Simulation summary

## Y2Sc4AlInN8 (space group Fmmm)
MACE-MPA-0 (machine-learned potential) results
compression modulus: 182 GPa

## Be3ZnSTeSe2 (space group #8)
MACE-MPA-0+D3(BJ) (machine-learned potential) results
compression modulus: 81 GPa